Calculated properties

Q: What does transition-state theory on ωB97M-V//r2SCAN+rVV10 give for GeCl4 adsorbed on amorphous Al₂O₃ with 7.2 OH/nm² (surface cell area 1.11 nm², p = 10 Pa) (remark: not checked against measurements; includes a surface proton's move; one patch of a glass that a learned potential made; the slab has a lower form)?
A: The log10 of the equilibrium fractional coverage by the intact molecule, ignoring reactions (250 °C) is -5.1.